Calculated properties

crystal  space group  method  remark  single-crystal elastic constant C11 [GPa]  single-crystal elastic constant C12 [GPa]  single-crystal elastic constant C13 [GPa]  single-crystal elastic constant C33 [GPa]  single-crystal elastic constant C44 [GPa]
U-Rh-Tl compound U2RhTl8  #123  PBEsol  doubtful: the cell is unstable against strain in DFT  101.9  18.86  51.78  84.40  -47.51